At the TASK on r2SCAN geometries level, cubic SrTiO3 (Pm-3m) with a 3.7% Ce fraction on the Ti sublattice (6.2×10²⁰ cm⁻³) (neutral dopants in a periodic supercell, undoped r2SCAN lattice parameters, without SOC) (remark: not checked against measurements; forms that distort the whole host were lower) shows a number of free carriers per dopant in the host's bands of 0.00.
According to r²SCAN, 4H-SiC (P63mc) doped with vanadium to 1.3×10²¹ cm⁻³ (2.78% of the carbon sites) (periodic array of neutral dopants, hexagonal site beside 4 Si, at the undoped r2SCAN lattice, site symmetry m, no SOC) (remark: not checked against measurements; another form is close in energy, and other methods may prefer it; one dopant per cell can't show mixed charge states) has a number of free carriers per dopant in the host's bands of 0.00.
At the HSE06 on r2SCAN geometries level, SnO2 (P42/mnm) with V on 4.17% of the Sn sites (1.1×10²¹ cm⁻³) (periodic array of neutral dopants, at the undoped r2SCAN lattice, no spin-orbit coupling) (remark: not checked against measurements; one dopant per cell can't show mixed charge states) shows a number of free carriers per dopant in the host's bands of 0.00.
According to LAK on r2SCAN geometries, cubic SrTiO3 (Pm-3m) with Zr on 6.25% of the Ti sites (1.0×10²¹ cm⁻³) (periodic array of neutral dopants, at the undoped r2SCAN lattice, no spin-orbit coupling) (remark: not checked against measurements; forms that distort the whole host were lower) has a number of free carriers per dopant in the host's bands of 0.00.
According to HSE06 on r2SCAN geometries, 4H-SiC (P63mc) doped with magnesium to 3.0×10²¹ cm⁻³ (6.25% of the silicon sites) (periodically repeated neutral dopants, k site coordinated by 4 C, r2SCAN lattice constants of the pristine host, site symmetry 3m, no SOC) (remark: not checked against measurements; another form is close in energy, and other methods may prefer it; one dopant per cell can't show mixed charge states) has a number of free carriers per dopant in the host's bands of 0.00.
According to TASK on r2SCAN geometries, GaN (P63mc) with In on 6.25% of the Ga sites (2.7×10²¹ cm⁻³) (periodic array of neutral dopants, at the undoped r2SCAN lattice, no spin-orbit coupling) (remark: not checked against measurements) has a number of free carriers per dopant in the host's bands of 0.00.
At the TASK on r2SCAN geometries level, heavily sulfur-doped In2O3 (Ia-3) with 4.17% oxygen-site substitution (1.9×10²¹ cm⁻³) (neutral dopants in a periodic supercell, undoped r2SCAN lattice parameters, without SOC) (remark: not checked against measurements) shows a number of free carriers per dopant in the host's bands of 0.00.
According to LAK on r2SCAN geometries, anatase TiO2 (I41/amd) with Hf on 6.25% of the Ti sites (1.8×10²¹ cm⁻³) (periodic array of neutral dopants, at the undoped r2SCAN lattice, no spin-orbit coupling) (remark: not checked against measurements) has a number of free carriers per dopant in the host's bands of 0.00.